Computed values

compound, space group, theory, remark, energy relative to the composition-weighted average of ZrIr2Co and ZrIr2Fe in their P4/mmm forms [meV/atom]
monoclinic Zr3Ir6FeCo2, "C2/m, #12", MS-B86bl, not the ground state; doubtful: it includes the strain energy of another functional's geometry, -6.182